Calculated properties

HSE06-D3(BJ) on r²SCAN+rVV10 geometries run on Bi2Se3 monolayer on a polar α-In2Se3 monolayer, 1×1 on 1×1 supercell, polar layer strained to match, on reversing its polarization from pointing away from Bi2Se3 to pointing toward it (remark: not checked against measurements) finished: change in areal energy density = 1.63 meV/Å²
rev-vdW-DF2 run on monolayer ZrSe2 on a polar monolayer of α-In2Se3-type In2S3, 1×1 on 1×1 cells, the polar layer strained to fit, as the polar layer's dipole switches from away from ZrSe2 to toward it (remark: not checked against measurements; rough, as the gap is nearly or fully closed) finished: change in areal energy density = 0.90 meV/Å², change in ΔE_V (E_V of ZrSe2 minus E_V of the polar layer) = -1.403 eV, mean electrostatic potential shift Δφ at the atoms of ZrSe2 minus that at the atoms of the polar layer = 1.359 V